DFT results

| Formula | Space group | System | Theory | Remark | net spin moment [μ_B/atom] | expt. |
|---|---|---|---|---|---|---|
| ReWSe2Te2 | P3m1 | - | SCAN | - | 0.16 | - |
| orthorhombic CuSnO₃ (copper stannate) | Pmma, #51 | - | HSE06+D3(BJ) | - | 0.20 | - |
| FeSi-type manganese monosilicide | - | - | optB86b-vdW | - | 0.49 | saturation moment per atom = 0.2 μB (B20, spontaneous moment per Mn; helimagnetic in zero field) |
| tetragonal Al₃Mn₄Si | P4/mmm, #123 | - | PBEsol+SOC | - | 0.76 | - |
| TiFeCo3Au | R3m | - | GGA-PBEsol | doubtful | 0.89 | - |
| rhombohedral RhNaF₆ | R3̄, #148 | - | mBEEF | - | 0.25 | - |
| tetragonal MnSb₂ (manganese diantimonide) | I4/mcm, #140 | - | PBEsol+SOC | - | 1.03 | - |
| orthorhombic VO₂At | Cmcm, #63 | - | GGA-PBEsol | - | 0.23 | - |
| tetragonal ordered TiZn₀.₇₅Hg₀.₂₅ | I4/mmm, #139 | - | BEEF-vdW | - | 0.37 | - |
| trigonal In₂AgAuCo | P3m1, #156 | - | optB88-vdW | - | 0.20 | - |
| orthorhombic VSc₃O₄Br₄ | Fmm2, #42 | - | DD-RSH-CAM | - | 0.17 | - |
| cubic Ga₄Mn | Im3̄m, #229 | +2% biaxial strain in the (111) plane, other dimensions held | HSE06 | - | 0.00 | - |